thermal (plasma-free) ALD of Ru on Ru(0001), Ru(chd)(CO)3 + CH3OH chemistry, doses: 10 Pa for 2 s then 100 Pa for 10 s, with 5 s purges, chd: 1,3-cyclohexadiene | a mean-field microkinetic model on optB88-vdW//rev-vdW-DF2 (worse than guessing on published processes) (remark: this model missed its lab check; the model has no sink for the precursor's carbon, so any that stays limits growth; unlimited, CVD-like growth from an endless supply of gas, with solid C favoured) | net Ru atom uptake per ALD cycle at 100 °C: 2.5 atoms/nm² | net Ru atom uptake per ALD cycle at 200 °C: 1800 atoms/nm² | net Ru atom uptake per ALD cycle at 300 °C: 12000 atoms/nm² | net Ru atom uptake per ALD cycle at 400 °C: 17000 atoms/nm²